TiN(111) covered by 2/3 ML O + 1/3 ML OH, both on the N sites that continue the bulk lattice, C atom (bonded to 2 F, and to O and Ti of the surface) of intact adsorbed CF2, surface coverage 1.08 nm⁻²; r²SCAN+rVV10 (remark: an idealized termination; at best metastable, as a reacted form is lower); length of the C–F bond: 1.37 Å; adsorbate–surface C–O bond length: 1.38 Å; adsorbate–surface C–Ti bond length: 2.12 Å; height above the topmost non-hydrogen atom of the adsorbate-free surface: 1.0 Å